DFT results

Si vacancy with 2 N in place of 2 C beside it near the interface of SiO2 on the polar faces of 4H-SiC, 3.2 Å deep in 4H-SiC, interface 1, Si-face (0001) 4H-SiC/SiO2; TASK (remark: one site in one model; the same calculation in HSE06 missed its lab check); transition level above valence band of 4H-SiC (-1/-2) 1.83 eV